Calculated properties

According to r²SCAN+rVV10, a Fe monomer at a close-packed step on Pt(100) (remark: this method missed its lab check on barriers) has a hop barrier on the terrace at the top of the step of 1.279 eV, an E_a for hopping along the step foot of 0.815 eV, a step-down diffusion barrier via the hopping mechanism, relative to the upper-edge site of 1.292 eV, an ES barrier for descent by hopping, E_saddle(step) − E_saddle(terrace) of 0.209 eV, an exchange barrier for interlayer transport down the step, measured from the upper-edge site of 0.736 eV and an Ehrlich–Schwöbel barrier via atomic exchange (saddle-point energy at the step minus that on the terrace) of -0.347 eV.